| formula | space group | system | functional | remark | result |
|---|---|---|---|---|---|
| the reaction SiH2F* → SiHF* + H* on Si-terminated HfSi(210) (axes b < c < a) | - | - | r2SCAN+rVV10//rev-vdW-DF2 | not checked against measurements | surface reaction energy ΔE, each adsorbate in its own cell 0.18 eV |
| restructured clean m-ZrO2(001) after adsorption of 0.9 HCl molecules per nm² | - | periodic surface cell, 1.07 nm² in area | r2SCAN+rVV10 | - | no. of broken back bonds (whole cell) 0 |
| amorphous Ga-Zn-O with Ga:Zn = 1:1 | - | Zn atom (bonded to 4 O; 2.76 Å from the defect) at an O vacancy holding one H (charge -1; as H on metal; the missing O was bonded to 2 Ga and 2 Zn; nearest metals Ga at 1.7 Å, Zn at 2.1 Å, Ga at 2.3 Å, Zn at 2.4 Å and Zn at 2.8 Å) | HSE06 on r2SCAN geometries | such values missed their lab check; a learned potential made the glass; it may ionize in a larger cell; metals trap two of the electrons | zinc-67 quadrupolar coupling C_Q -14.5 MHz |
| reaction AlCl3* → AlCl2* + Cl* on Al-terminated γ-TiAl(110) precovered with 3.7 CH3CH(CH3)O per nm² | - | slab area 1.37 × 10⁻¹⁴ cm² per cell | harmonic transition-state theory on rev-vdW-DF2 | this method missed its lab check on clean surfaces' barriers; the layer rearranges into a higher form than its reference, and a lower one may exist; the search may have missed a lower arrangement of the layer; any barrier to entering the layer is left out; no saddle, as the path falls straight to the products; may be too fast, as any rise to the separated fragments isn't counted | log10 of the reactive sticking coefficient at 300 °C, neglecting site blocking by the layer 0.0 |
| the gas-phase dissociation GaCl(NEt2) → Ga(NEt2) + Cl | - | - | CCSD(T)//ωB97X-D3(BJ) | not checked against measurements | bond dissociation energy at 0 K 2.44 eV |
| clean monoclinic HfO2(-111) | - | reaction ZrCp(NMe2)3 → Zr(C5H5)(NMe2)2* + NMe2* (dissociative adsorption), slab model with a 1.31 nm² lateral cell | HSE06-D3(BJ)//r2SCAN+rVV10 | not checked against measurements; a more strongly bound state lies off this path | adsorption energy before reaction, E(adsorbed) − E(separated) -3.06 eV |
| zinc-blende GaAs | - | Si-C pair (SiGa–CAs), charge 0, C3v symmetry, local vibrational mode: the 4th highest of 4 | r2SCAN | - | KE(defect Si)/KE(mode) 0.61; KE(defect C)/KE(mode) 0.12; kinetic energy fraction of the mode localised on the largest contributor of the 3 Ga neighbours at 2.11 Å from the defect C 0.04; fraction of the mode's kinetic energy on a Ga atom 2.11 Å from the defect's C atom (2nd largest fraction among 3 such atoms) 0.04; mode KE fraction on one Ga at 2.11 Å from defect C (3rd highest of 3 values) 0.04; fractional contribution to the mode's kinetic energy from the largest contributor of 3 arsenic atoms 2.46 Å from the defect's silicon 0.04 |
| Si2H6 on PtSi(011) (axes b < a < c), Si termination, precovered with 6.3 Cl per nm² | - | slab area 1.58 × 10⁻¹⁴ cm² per cell | rev-vdW-DF2 | this method missed its lab check on clean surfaces | E_ad (negative = bound) -0.27 eV; weakening of adsorption relative to the clean surface (positive if weaker) 0.08 eV |
| self-trapped holes (a peroxide at charge +2) in amorphous Ga-Zn oxide (Ga:Zn = 1:2) | - | on atoms within a few Å of an O site at the top of the valence band, originally bonded to Zn at 1.94 Å, Zn at 1.95 Å, Zn at 1.99 Å, Zn at 2.04 Å | DD-PBE0 | a learned potential made the glass; not checked against measurements, and a related check on crystals missed; a single hole may be bound too weakly; one site in one model | E_c − ε(+/2+) 2.62 eV; E_c − ε(0/+) 3.18 eV; ε(+/2+) − E_v 1.36 eV; ε(0/+) − E_v 0.80 eV |
| H_1 on clean MgO(100) | - | - | transition-state theory on r2SCAN+rVV10 | this method missed its lab check on barriers | single-path hopping rate in the most favorable direction at 25 °C 2.3e+11 s⁻¹; single-path hopping rate in the most favorable direction at 100 °C 7.6e+11 s⁻¹; single-path hopping rate in the most favorable direction at 250 °C 3.4e+12 s⁻¹; single-path hopping rate in the most favorable direction at 400 °C 8.4e+12 s⁻¹ |
| rutile GeO2 | - | substitutional Ni on the Ge site (NiGe), net magnetization 1 μB (q = -1), 2 μB (q = -2) | r2SCAN | such energies were too low in their lab check | vertical defect-to-conduction-band transition energy, initial charge -2 1.64 eV; vertical transition energy for radiative hole capture, initial charge state -2 0.87 eV |
| bare Ir(111) | - | band of the bend of CH bonded to two C and Ru (the 5th highest in wavenumber of 5 such; 3 modes per cell) at the reacting site after the step Ru(EtCp)2 → C14H17Ru* + H* (Ru(EtCp)2 dissociates at a C-H bond of an ethyl's CH3), 1.0 nm² cell | r2SCAN+rVV10 | the product may have lower forms | contribution of the assigned motion to the band 77 % |
| CH3F* dissociation to CH3* + F* on the CoSi2(110) surface exposing both Co and Si | - | - | harmonic transition-state theory on optB88-vdW//rev-vdW-DF2 | the same calculation in rev-vdW-DF2 missed its lab check on barriers | base-10 logarithm of the forward reaction rate constant in s⁻¹ at 200 °C 4.5; base-10 logarithm of the forward reaction rate constant in s⁻¹ at 300 °C 6.0; base-10 logarithm of the forward reaction rate constant in s⁻¹ at 400 °C 7.0; log10(k_rev/s⁻¹) at 300 °C, per site at unit coverages -9.6; base-10 logarithm of the reactive sticking coefficient at 300 °C -6.0 |
| polar Pca2₁ phase of HfO2 with 3.12 cat.% Ca and 3.12 cat.% W | - | cell and ions relaxed to zero stress, single Hf30CaWO64 SQS cell, single-domain state, 1 along the long axis, 3 along P measured from the fluorite phase | LDA | not checked against measurements | e33 piezoelectric coefficient -1.46 C/m2; e31 piezoelectric coefficient -1.45 C/m2; e32 piezoelectric coefficient -1.36 C/m2; e15 piezoelectric coefficient -0.17 C/m2; e24 piezoelectric coefficient 0.71 C/m2 |
| c-BN | - | H-Mg pair (H_i–Mg_B), charge -2, Cs symmetry, local vibrational mode: the highest of 3, mainly a stretch of B-H | r2SCAN | rough, as the stretch pulls hard on its neighbours | H→D isotope shift of the defect's harmonic vibrational frequency -785.9 1/cm; ratio of harmonic wavenumbers before and after replacing the H atom in the defect with deuterium 1.384; vibrational isotope shift Δν in the harmonic approximation with one B lying 1.16 Å from the defect's H changed from ¹¹B to ¹⁰B 4.6 1/cm |
| monoclinic (P21/c) HfO2 with Y on 6.25% of the cation sites, Gd on 6.25% of the cation sites and compensating vacancies on 3.12% of the O sites | - | stress-free, one quasi-random Hf28Y2Gd2O62 cell | LDA | not checked against measurements | E − E_Pca2_1 -21.0 meV per formula unit |
| amorphous In-Zn-O with In:Zn = 1:3 | - | O atom (bonded to 4 Zn; 2.97 Å from the defect) at an O vacancy holding one H (charge +1; as H on metal; the missing O was bonded to 4 Zn; nearest metals Zn at 1.9 Å, Zn at 2.0 Å, Zn at 2.1 Å, Zn at 2.7 Å and Zn at 3.4 Å) | HSE06 on r2SCAN geometries | such values missed their lab check; a learned potential made the glass | nuclear quadrupole coupling constant C_Q of ¹⁷O -2.79 MHz |
| (2×2)-O/Ru(0001) (0.25 ML, hcp hollow) | - | C atom (bonded to 3 H and N; one of 4 alike) of intact adsorbed Mo(NtBu)2(NMe2)2, adsorbate coverage of 0.57 per nm² | PBEsol ΔSCF on r2SCAN+rVV10 geometries | not checked against measurements | core-level C 1s binding-energy shift (relative to C bonded to 3 H and N in gaseous Mo(NtBu)2(NMe2)2, after adding the adsorbate-free surface's work function) -0.72 eV |
| amorphous In-Zn oxide (In:Zn = 1:1) | - | O atom (bonded to 1 In and 3 Zn; 3.37 Å from the defect) at interstitial H (charge +1; as a hydroxyl; nearest metals Zn at 2.5 Å, In at 2.6 Å, In at 2.6 Å, In at 2.7 Å and In at 3.1 Å) | r2SCAN | such values missed their lab check; a learned potential made the glass; includes a lasting rearrangement of the glass | nuclear quadrupole coupling constant C_Q of ¹⁷O 2.18 MHz; electric field gradient asymmetry parameter 0.85 |
| polar orthorhombic (Pca21) ZrO2 with Mg on 6.25% of the cation sites and compensating vacancies on 3.12% of the O sites | - | ε_xx = ε_yy = +2% referred to the polar phase's (001) plane, this phase's own lowest-energy orientation, one SQS realization, Zr30Mg2O62 | PBEsol | not checked against measurements | minimum pseudocubic lattice parameter 4.998 angstrom; middle pseudocubic lattice parameter 5.157 angstrom; longest cell edge in the pseudocubic setting 5.332 angstrom |
| amorphous multicomponent oxide with In, Ga and Zn cations in a mole ratio of 1:4:1 | - | O atom (bonded to 1 In, 1 Ga and 1 Zn at 1.81 to 2.12 Å), defect-free, melt-quenched sample 6 | HSE06 on r2SCAN geometries | such values missed their lab check; a learned potential made the glass | nuclear quadrupole coupling constant C_Q of ¹⁷O 5.52 MHz |
| bilayer of GaSe-type In2SeTe (Se-In-In-Te from the bottom) in AbbA AbbA stacking | - | stacking listed bottom to top, anions in uppercase | HSE06-D3(BJ) on r2SCAN+rVV10 geometries | not checked against measurements; sensitive to the layer spacing, which this method didn't relax | relative energy with respect to AbbA BccB stacking 159.48 meV per unit cell |
| amorphous multicomponent oxide with In, Ga and Zn cations in a mole ratio of 3:2:1 | - | In atom (bonded to 5 O; 3.66 Å from the defect) at interstitial H (charge -1; as a hydroxyl; nearest metals Ga at 2.6 Å, In at 2.7 Å, In at 2.8 Å, In at 3.0 Å and In at 3.4 Å) | r2SCAN | not checked against measurements; a learned potential made the glass; it may ionize in a larger cell; metals trap two of the electrons, and in HSE06 such forms are almost never as stable as charge +1; without the cell's charged background, about 0.2 eV higher per unit of positive charge; with the core hole its sign may differ | In 1s XPS binding energy shift (initial-state approximation) referenced to the mean of all In sites in the defect-free film 0.04 eV; In 1s binding energy shift in the initial-state approximation, relative to the same atom without the defect -0.14 eV |
| polar orthorhombic (Pca21) Hf0.25Zr0.75O2 with Mg on 6.25% of the cation sites and compensating vacancies on 3.12% of the O sites | - | cell and ions relaxed to zero stress, single Zr23Hf7Mg2O62 SQS cell, single-domain state, 1 along the long axis, 3 along P measured from the fluorite phase | r2SCAN | not checked against measurements | e33 piezoelectric coefficient -0.68 C/m2; e31 piezoelectric coefficient -0.90 C/m2; e32 piezoelectric coefficient -1.20 C/m2; e15 piezoelectric coefficient -0.05 C/m2; e24 piezoelectric coefficient 0.69 C/m2 |
| monoclinic (P21/c) Hf0.5Zr0.5O2 with Mg on 6.25% of the cation sites and Ta on 12.5% of the cation sites | - | stress-free, one quasi-random Hf13Zr13Ta4Mg2O64 cell | PBEsol | not checked against measurements | E − E_Pca2_1 -67.5 meV per formula unit |
| amorphous Ga-Zn oxide (Ga:Zn = 1:5) | - | H on metal at an O vacancy holding one H (charge -1; with two electrons trapped on metals) | r2SCAN | such values missed their lab check, which had only other elements; a learned potential made the glass; some sites may ionize in a larger cell; some sites aren't minima in HSE06; most sites are probably less stable than at charge +1 | ²H nuclear quadrupole coupling constant C_Q (mean absolute value, 25 sites) 0.054 MHz; minimum magnitude of the ²H quadrupolar coupling constant C_Q over 25 sites 0.029 MHz; highest absolute value of C_Q(²H) across 25 sites 0.095 MHz; standard deviation (1σ) of the magnitude of the ²H quadrupolar coupling constant C_Q over 25 sites 0.017 MHz; mean magnitude of the nuclear quadrupole coupling constant C_Q of ²H over the 5 sites bonded to 1 Ga and 1 Zn 0.070 MHz; mean magnitude of the nuclear quadrupole coupling constant C_Q of ²H over the 12 sites bonded to 2 Zn 0.055 MHz |
| β-Ga2O3 | C2/m | Li-Ca pair (LiGa–CaGa), charge 0, spin 1/2, on the Ga site with 4 O at a mean 1.84 Å and the Ga site with 6 O at a mean 2.00 Å, about C1 symmetry, nucleus: Ga with 6 O at 1.92 to 2.18 Å, 2.18 Å from the atom with the most spin | PBEsol on HSE06 geometries | the isotropic part lacks core polarization | A_iso(⁶⁹Ga) -14.7 MHz; dipolar hyperfine coupling T(⁶⁹Ga) (A∥ = A_iso + 2T) 0.91 MHz |
| rocksalt MgO with 2 Mg replaced by Zn in a supercell of 16 formula units | - | one quasi-random cell, stress-free, space group Fmmm, pseudocubic axes a ≤ b ≤ c | LDA | the same calculation in PBEsol on the r2SCAN+rVV10 structure missed its lab check | electronic dielectric constant along a 3.30; electronic dielectric constant ε_∞ along b 3.30; cc component of the high-frequency dielectric tensor ε_∞ 3.30 |
| silicon–hydrogen bond cleavage by the NH2O⁻ ion in water for silicon modeled as a Si(SiH3)F2-H cluster | - | with 3 extra explicit water molecules and 1 M etchant, via an associative route | LC-ωPBE-D3(BJ)/SMD//B3LYP-D4 | this method missed its lab check | free energy of the pre-reaction complex with respect to the isolated reactants at 25 °C 27.7 kJ mol⁻¹; relative free energy ΔG of the adduct IM1 at 25 °C (separated reactants taken as zero) -59.2 kJ mol⁻¹; ΔG(TS2, Si–O formation + H transfer) vs. separated reactants at 25 °C -14.8 kJ mol⁻¹; free energy of intermediate 2 (an adduct) with respect to the isolated reactants at 25 °C -34.8 kJ mol⁻¹; relative Gibbs energy of transition state 3 (separated reactants = 0), Si–H bond cleavage and H transfer, 25 °C -8.9 kJ mol⁻¹; Gibbs free energy of the product complex relative to the separated reactants at 25 °C -137.9 kJ mol⁻¹ |
| Si40C44H60 model of a-SiC:H at 42 at% H | - | reaction Si-C + HBr → Si-Br + H-C of one molecule with one Si-C bond, 3 typical bonds, averaged | PBE0-D3(BJ) on r2SCAN+rVV10 geometries | the same calculation in r2SCAN+rVV10 missed its lab check on reaction energies; the glass is a bond-switching model; many such bonds gave no path | net reaction energy E_rxn (reference: molecule in vacuum and empty glass matrix, negative values favorable) 1.06 eV |
| gas-phase reaction AlMeCl2 + NH3 → AlCl2(NH2) + CH4 | - | - | transition-state theory on ωB97M(2)//PBE0-D3(BJ) | not checked against measurements; the barrier from the reactants' complex may be much higher | log10 of the pseudo-first-order rate coefficient (s⁻¹) at 200 °C under 100 Pa of the co-reactant -0.6; log10 of the pseudo-first-order rate coefficient (s⁻¹) at 300 °C under 100 Pa of the co-reactant -0.2; log10 of the pseudo-first-order rate coefficient (s⁻¹) at 400 °C under 100 Pa of the co-reactant 0.2 |
| short-circuited capacitor of tetragonal P4mm PbZr0.5Ti0.5O3(001) with VN(001) electrodes | - | 17 cation planes thick, ending in (Zr,Ti)O2, ordered alloy, rock-salt VN strained to fit the film, abrupt single-domain model, planes counted from the interface that the polarization points away from | r2SCAN+rVV10 | not checked against measurements | N(E_F) in cation plane 7 0.00014 per eV per cation; N(E_F) in cation plane 8 0.00012 per eV per cation; N(E_F) in cation plane 9 0.0037 per eV per cation; N(E_F) in cation plane 10 0.0014 per eV per cation; N(E_F) in cation plane 11 0.046 per eV per cation; N(E_F) in cation plane 12 0.0059 per eV per cation |